First-principles data

Q: What does r²SCAN+U give for a (001)-oriented surface of Sr₂CrO₅ (strontium chromium oxide) (C2/m) (no spin)?
A: The ionisation energy is 5.7 eV.

Task: estimate the HSE06 result for InAsTe₃ (Cmc2₁).
Answer: theoretical energy gap 0.6 eV

Task: estimate the HSE06 result for Ru2CrGe (Fm-3m).
Answer: theoretical Eg^dir 0.35 eV

Q: What does r2SCAN give for Mn₆C (manganese carbide) (Cmcm) (remark: the magnetic order is undecided)?
A: The net magnetic moment μ is 0.1 μB/atom.

Q: What does r2SCAN give for Sc₃RhO₆ (scandium rhodium oxide) (R3̄)?
A: The modulus of rigidity is 73 GPa and the elastic modulus (E) is 193 GPa.

Q: What does r2SCAN give for Hf3Cr2Ga6 (Pmmn)?
A: The modulus of rigidity is 72.6 GPa and the elastic modulus (E) is 179 GPa.

Q: What does r2SCAN give for BaNiH₄ (barium nickel hydride) (Cmcm) (remark: the crystal is unstable)?
A: The ΔE for H₂ release is 0.06 eV per molecule.

Task: estimate the G0W0 from r²SCAN result for TlDyS₂ (thallium dysprosium sulfide) (R3̄m) (remark: 4f levels left out).
Answer: theoretical smallest vertical QP gap minus fundamental QP gap (G₀W₀ without e–h interaction) 1.17 eV

Q: What does r2SCAN give for the (107) surface of Mo3Si4 (I4/mmm)?
A: The vacuum work function is 4.6 eV.

Q: What does r²SCAN+rVV10 give for La₃SnSi (lanthanum tin silicide) (Cmmm)?
A: The density is 6.09 g/cm³, the energy relative to competing phases is 52 meV atom⁻¹, the cohesive energy is 4.96 eV/atom and the total DOS at the Fermi energy is 0.73 per eV per atom.

Task: estimate the the RPA on formation and cohesion (on r²SCAN's orbitals) result for Tl₂HgSnSe₄ (thallium mercury tin selenide) (I4̄2m).
Answer: RPA cohesive energy 2.65 eV/atom

Q: What does r²SCAN+rVV10 give for TlSeS (C2)?
A: The enthalpy of formation is -0.2 eV/atom.

Task: estimate the r2SCAN result for a (112̄1)-oriented surface of TaFeB (tantalum iron boride) (P6̄2m).
Answer: surface energy γ 3.3 J/m2

Q: What does r²SCAN+U give for a (101̄1)-oriented surface of SrMn₂F₆ (strontium manganese fluoride) (P3̄1m)?
A: The surface energy γ is 0.5 J/m2.

Q: What does r2SCAN give for Li3Sc(BO3)2 (P21/c)?
A: The theoretical energy gap is 5.3 eV.

Q: What does r2SCAN give for Ge(TeO₃)₂ (P2₁/c)?
A: The modulus of rigidity is 25 GPa and the elastic modulus (E) is 62 GPa.

Task: estimate the r2SCAN result for the (101) surface of LiY2GaO (P4/mmm).
Answer: surface energy γ 1.2 J/m2

Task: estimate the HSE06 result for SrLa2Y2O7 (Cmcm).
Answer: volume per atom 16 Å³ per atom

Q: What does PBEsol+DMFT at 600 K with a fixed double counting, paramagnetic give for Nb₄AlC₃ MAX phase?
A: The DMFT bandgap Eg in the PM phase is 0.0 eV, the mass renormalisation factor within DMFT is 1.07, the DMFT Sommerfeld coefficient per mole of formula units is 5.9 mJ/(mol K²), the DMFT instantaneous local magnetic moment is 1.695 μB and the long-lived local magnetic moment (DMFT) is 0.00 μB.
Experimentally, Nb4AlC3 (P63/mmc) has a band gap of 0 eV (Ti4AlN3 type, metallic, no gap).

Task: estimate the r2SCAN result for the (010) surface of InNbO4 (P2/c).
Answer: ionisation energy 7.3 eV

Q: What does r2SCAN give for the (0001) surface of Li4LaP2 (R-3m)?
A: The vacuum work function is 2.0 eV.

Q: What does PBEsol+DMFT at 600 K with a fixed double counting, paramagnetic give for TiTa₈ intermetallic (I4/mmm)?
A: The DMFT bandgap Eg in the PM phase is 0.0 eV, the mass renormalisation factor within DMFT is 1.04, the DMFT Sommerfeld coefficient per mole of formula units is 34.2 mJ/(mol K²), the largest instantaneous local magnetic moment along one axis from DMFT is 1.63 μB and the maximum single-axis long-lived local moment of the paramagnetic phase from DMFT is 0.26 μB.

Task: estimate the r2SCAN result for BaGdZn₂Ge₂ (barium gadolinium zinc germanide) (P6₃/mmc).
Answer: theoretical energy gap 0.0 eV

Task: estimate the r2SCAN result for ScNbSi (scandium niobium silicide) (Pnma).
Answer: volume per atom 18 Å³ per atom